GGA-PBEsol gives ZrWVN2 (Cc) an elastic Debye temperature of 533.9 K.

GGA-PBEsol gives LaYH4 (No. 129) (m/n superlattice, m = 2, n = 2) an elastic Debye temperature of 409.9 K.

GGA-PBEsol gives TiV2Ru (F-43m) an elastic Debye temperature of 411.1 K.

GGA-PBEsol gives Bi3SbS4O4 (Amm2) an elastic Debye temperature of 205.8 K.